First-principles data

formula & symmetry & system & lab value & method & remark & result \\
\hline
NiCu & - & (101) film, thickness ≈ 8 Å, indexed as {111} in the underlying cubic cell & - & RPBE & - & vacuum work function 4.9 eV \\
HfGeO4 & Cmmm & - & - & HSE06@PBE & - & computed direct band gap 3.167 eV \\
Cd$_3$Zn$_3$Se$_2$Te$_4$ & P3m1, no. 156 & neutral native Te interstitial, 36-atom simulation cell, with respect to the elemental phases & - & DFT-r2SCAN & doubtful: it includes the strain energy of another functional's geometry & defect formation enthalpy ΔH$_f$ 1.8 eV \\
iron thioindate & I4$_1$/amd, no. 141 & substitutional O impurity at the S site, 1 out of 16 & - & DFT (LDA) & - & density of states N(E) averaged over approximately E$_F$ ± 0.4 eV 0.406 states/eV per atom; spin polarization near the Fermi level -84.41 %; net spin magnetic moment per cell 16 Bohr magnetons; largest single-site spin moment (m$_{max}$) 3.371 Bohr magnetons \\
ZrTiSi$_4$(010) slab & Pmmn, no. 59 & d$_{slab}$ = 7.2 Å & - & DFT-r2SCAN & - & vacuum work function 4.4 eV \\
BiSb$_3$O$_4$Br$_4$ & I4mm, no. 107 & - & - & PBE+D3(BJ) & - & crystallographic density D$_x$ 6.590 g/cm3; mean nearest-neighbour (NN) spacing 2.530 angstrom; unit-cell edge length a 5.427 angstrom; unit cell dimension c 16.39 angstrom; mean nearest-neighbour (NN) distance of bismuth for a coordination number of 4 2.399 angstrom; mean nearest-neighbour (NN) distance of antimony for a coordination number of 4 2.245 angstrom \\
wurtzite indium(III) nitride(10-10) slab & - & d$_{slab}$ = 12.3 Å & - & DFT-r2SCAN & - & ionization energy 5.3 eV \\
tetragonal sodium tetrahydroborate(001) slab & P4$_2$/nmc, no. 137 & d$_{slab}$ = 11.6 Å & - & DFT-r2SCAN & - & electron affinity 0.6 eV \\
zinc-blende gadolinium monoxide & - & - & - & DFT-PBE & not the ground state & ΔH$_f$ -2.7 eV per atom \\
2H-silicon carbide & P6$_3$mc, no. 186 & substitutional Ga impurity at the Si site, 12.5% Ga-doped & undoped SiC (2H, P63mc): band gap 3.33 eV (indirect) & revPBE & - & computed largest spacing between adjacent energy levels near the Fermi level 2.200 eV; computed HOMO-LUMO gap 0.000 eV \\
6H-zinc sulphide & - & substitutional Cl impurity at the S site (site 2 of 3), 1 out of 18 & - & DFT-PBE & - & unit-cell edge length a 3.876 angstrom; unit cell dimension c 19.05 angstrom; doped-site bond distance d$_{avg}$, averaged over the 4 nearest neighbours 2.592 angstrom; lattice volume change on a per-atom basis 2.385 % \\
GeSi4 & C2/m & (100) surface, 5.6 Å film, hydrogen-capped & - & DFT-PBE & - & film thickness t between the outermost non-hydrogen atom centers 4.556 angstrom; minimum interatomic distance excluding H atoms 2.353 angstrom \\
InBNSb(11-20) slab & P3m1, no. 156 & d$_{slab}$ = 7.2 Å & - & DFT-PBEsol & - & surface energy γ 0.4 J/m^2 \\
Tl$_3$AsSe$_2$S & Cm, no. 8 & neutral Tl on the As site, 28 atoms per supercell & - & DFT-r2SCAN & - & mean outward relaxation of the nearest neighbours around the defect 0.300 angstrom; maximum atomic displacement in the host lattice 0.447 angstrom \\
GaAlNP & Pmn2$_1$, no. 31 & - & - & PET-OMat-S (machine-learned potential) & - & G$_{VRH}$ 60.51 GPa; Young's modulus (Voigt–Reuss–Hill average) 152.1 GPa; polycrystalline Poisson's ratio ν (Hill average) 0.257; estimated Vickers hardness (empirical correlation) 9.136 GPa; polycrystalline longitudinal elastic wave velocity v$_l$ 7.012 km/s; transverse acoustic velocity v$_T$ in polycrystalline form 4.013 km/s \\
Pb4S3SeSnTe & Imm2 & - & - & B3LYP & doubtful: it includes the strain energy of another functional's geometry & E$_{mix}$ (ref. Pb$_4$SnSeTe$_4$ and Pb$_4$SnSeS$_4$, both Imm2) 25.80 meV atom⁻¹ \\
Zr$_3$Ag$_3$In$_2$ & Pmm2, no. 25 & substitutional Zn impurity at the In site (site 2 of 2), 1 out of 8 & - & DFT-PBEsol & - & density of states N(E) averaged over approximately E$_F$ ± 0.4 eV 0.818 states/eV per atom \\
TiMoS$_2$Se$_2$ & P3m1, no. 156 & neutral Se on the S site (next to 3 Ti), 24 atoms per supercell & - & GFN1-xTB (tight binding) & doubtful: it relaxed to a cell whose proportions differ from the given one's by over 8% & density of states N(E) averaged over approximately E$_F$ ± 0.4 eV 0.524 states/eV per atom \\
HfTa2C3 & C2/m & Zr substituting for Ta, 1 in 10 & - & DFT-PBE & - & substitution energy E$_{sub}$ -0.6 eV \\
BN & P-6m2 & sheet, 3 layers & - & DFT (LDA) & - & energy of cleavage 0.2 J/m^2 \\
InVC2 & P3m1 & N substituting for C (next to 1 V), 6.25% N & - & DFT-PBE & - & net spin magnetic moment per cell 1.184 Bohr magnetons; largest single-site spin moment (m$_{max}$) 0.326 Bohr magnetons \\
Cd$_4$ZnS$_2$Te$_3$ & Cm, no. 8 & neutral S on the Te site (next to 3 Cd and 1 Zn), 30-atom simulation cell, with respect to the elemental phases & - & DFT-PBE & - & defect formation enthalpy ΔH$_f$ -0.6 eV \\
In$_2$AlSbAs$_2$ & P3m1, no. 156 & neutral Sb on the Al site, 24-atom simulation cell, with respect to the elemental phases & - & DFT (LDA) & doubtful: it includes the strain energy of another functional's geometry & defect formation enthalpy ΔH$_f$ 1.7 eV \\
B$_2$PAs & P-4m2, no. 115 & neutral B vacancy, 32 atoms per supercell & - & HSEsol & - & computed HOMO-LUMO gap 0.000 eV \\